We ran r2SCAN on HSE06 geometries on the point defect Bi_Hf in monoclinic hafnia (space group P21/c, no. 14) (charge 0, spin 1/2, about C1 symmetry, nucleus: O with 3 Hf at 2.15 to 2.22 Å, 1 Bi at 2.26 Å and 1 O at 2.47 Å, 2.26 Å from the atom with the most spin) (remark: this charge is never the stable one; in a test radical the isotropic part was over 25% off the all-electron value) and found that its ¹⁷O isotropic hyperfine coupling constant is -59.6 MHz and its uniaxial hyperfine constant b of the oxygen-17 nucleus (A∥ = a + 2b) is -21.8 MHz.

When the point defect Tc_Al in corundum (aluminum oxide) (charge +2, spin 1, about C1 symmetry, nucleus: O with 1 Tc at 1.87 Å and 3 Al at 1.91 to 2.11 Å, 1.87 Å from the atom with the most spin) is calculated with r2SCAN on HSE06 geometries (remark: in a test radical the isotropic part was over 25% off the all-electron value), the ¹⁷O isotropic hyperfine coupling constant is -4.34 MHz and the uniaxial hyperfine constant b of the oxygen-17 nucleus (A∥ = a + 2b) is -7.26 MHz.

We ran HSE06 on the (Al_Zr–Ta_Zr) defect complex in m-zirconium dioxide (charge -1, spin 1/2, about C1 symmetry, nucleus: O with 1 Ta at 2.02 Å and 2 Zr at 2.08 to 2.11 Å, 2.02 Å from the atom with the most spin) and found that its ¹⁷O isotropic hyperfine coupling constant is 4.01 MHz, its uniaxial hyperfine constant b of the oxygen-17 nucleus (A∥ = a + 2b) is -4.07 MHz, its quadrupolar coupling constant χ of oxygen-17 is 2.52 MHz, its EFG asymmetry parameter η is 0.80, its spin-up minus spin-down electron count in the atom's Voronoi cell is 0.045 electrons and its spin-up minus spin-down s occupation in the atom's PAW sphere is -0.001 electrons.

We ran PBEsol on HSE06 geometries on the (N_O–Sc_Hf) defect complex in ordered Hf0.5Zr0.5O2 (space group Pc, no. 7) (polar orthorhombic phase, Hf and Zr in alternate (001) planes, charge +1, spin 1/2, on the O site with 2 Hf and 1 Zr at a mean 2.11 Å, about C1 symmetry, nucleus: O with 1 N at 1.39 Å, 1 Hf at 2.20 Å, 1 Sc at 2.27 Å and 1 Zr at 2.44 Å, 1.39 Å from the atom with the most spin) and found that its ¹⁷O isotropic hyperfine coupling constant is -4.58 MHz, its uniaxial hyperfine constant b of the oxygen-17 nucleus (A∥ = a + 2b) is -24.3 MHz, its quadrupolar coupling constant χ of oxygen-17 is -10.3 MHz and its spin-up minus spin-down electron count in the atom's Voronoi cell is 0.143 electrons.